[DFT (LDA)] HfWNi4 intermetallic, thin (100)-oriented layer, approximately 8 Å in thickness, {001}-oriented in the parent tetragonal frame, cobalt in place of the outermost nickel: net moment = 0.00 μB/atom
[GLLB-SC] orthorhombic cadmium arsenide (CdAs) (space group #61), (001) surface, film thickness 12.2 Å: calculated band gap = 0.83 eV